HfZrN2 [R-3m]
functional: DFT-PBE
density of states within about 0.2 eV of the Fermi level: 0.307 states/eV per atom
mean Fermi velocity: 8.504 10⁵ m/s

HfZr2CN2 [P-3m1]
functional: DFT (LDA)
density of states within about 0.2 eV of the Fermi level: 0.285 states/eV per atom

FeB-type HfSi [Pnma], (100) surface, 3.4 Å film
functional: DFT-PBE
density of states within about 0.2 eV of the Fermi level: 0.863 states/eV per atom

LaFe2P2 [I4/mmm], (101) surface, slab thickness = 3.6 Å
functional: DFT-PBEsol
remark: doubtful
density of states within about 0.2 eV of the Fermi level: 1.756 states/eV per atom

Cu2Sb-type MnAlGe [P4/nmm], (100) surface, 7.7 Å film
functional: rVV10
density of states within about 0.2 eV of the Fermi level: 0.664 states/eV per atom
spin polarisation near the Fermi level: -15.60 %
largest spin moment on one atom: 2.430 μB

CrAlB3 [Cm], (010) surface, slab thickness = 5.9 Å
functional: DFT (LDA)
remark: doubtful
density of states within about 0.2 eV of the Fermi level: 0.464 states/eV per atom

TiSSe [P3m1]
functional: MS2
density of states within about 0.2 eV of the Fermi level: 0.176 states/eV per atom
mean Fermi velocity: 3.549 10⁵ m/s

hexagonal close-packed Pb, (10-10) surface, slab thickness = 17.9 Å
functional: rev-vdW-DF2
density of states within about 0.2 eV of the Fermi level: 0.607 states/eV per atom

NiCu2 [Immm]
functional: DFT-PBE
remark: doubtful
density of states within about 0.2 eV of the Fermi level: 0.560 states/eV per atom

CsFe2SiAs [I4mm], (100) surface, 3.7 Å film
functional: DFT-PBE
density of states within about 0.2 eV of the Fermi level: 1.062 states/eV per atom
spin polarisation near the Fermi level: -23.03 %
largest spin moment on one atom: 2.459 μB

Zr, (111)-oriented film, roughly 10 Å in thickness, outermost Zr sites occupied by Ta
functional: DFT-PBEsol
density of states within about 0.2 eV of the Fermi level: 1.761 states/eV per atom

BeGePAs [R3m]
functional: DFT-PBE
density of states within about 0.2 eV of the Fermi level: 0.082 states/eV per atom

TiMoCoAu [P4mm], (110) surface, slab thickness = 9.0 Å
functional: DFT-PBEsol
density of states within about 0.2 eV of the Fermi level: 1.204 states/eV per atom

Fe2Co3Al [P4/mmm]
functional: DFT-PBE
density of states within about 0.2 eV of the Fermi level: 0.455 states/eV per atom
shear modulus (Hill average): 97.50 GPa
Young's modulus (Hill average): 247.8 GPa
elastic constant C11: 260.1 GPa
elastic constant C12: 139.9 GPa
elastic constant C13: 138.2 GPa

Zr2NbCN2 [Imm2], (010) surface, slab thickness = 6.8 Å
functional: DFT-r2SCAN
density of states within about 0.2 eV of the Fermi level: 0.274 states/eV per atom

InGaBi2 [R-3m], (11-20) surface, slab thickness = 6.4 Å
functional: PW91
remark: doubtful
density of states within about 0.2 eV of the Fermi level: 0.551 states/eV per atom

NiAs-type SnCu [P6_3/mmc], (10-10) surface, slab thickness = 10.6 Å
functional: DFT-r2SCAN
density of states within about 0.2 eV of the Fermi level: 0.430 states/eV per atom

B19 MoPt, (001) surface, slab thickness = 9.8 Å
functional: DFT (LDA)
density of states within about 0.2 eV of the Fermi level: 0.872 states/eV per atom

CrCoCu [Imm2]
functional: DFT-PBEsol
density of states within about 0.2 eV of the Fermi level: 0.961 states/eV per atom
mean Fermi velocity: 2.452 10⁵ m/s

body-centered cubic Au, (110) surface, slab thickness = 11.7 Å
functional: DFT-PBEsol
density of states within about 0.2 eV of the Fermi level: 0.316 states/eV per atom

NaCoO2 [Pmmn], (010) surface, slab thickness = 4.3 Å
functional: DFT-PBEsol
density of states within about 0.2 eV of the Fermi level: 0.473 states/eV per atom
spin polarisation near the Fermi level: -56.88 %
largest spin moment on one atom: 1.574 μB

TaWN2 [Imm2], (100) surface, slab thickness = 7.2 Å
functional: optB88-vdW
density of states within about 0.2 eV of the Fermi level: 0.455 states/eV per atom

TiNbGe4 [F222]
functional: DFT-PBE
density of states within about 0.2 eV of the Fermi level: 0.330 states/eV per atom

L12 Ni3Pt [Pm-3m], (111) surface, 6.3 Å film
functional: DFT-PBE
density of states within about 0.2 eV of the Fermi level: 1.854 states/eV per atom
spin polarisation near the Fermi level: -74.38 %
largest spin moment on one atom: 0.811 μB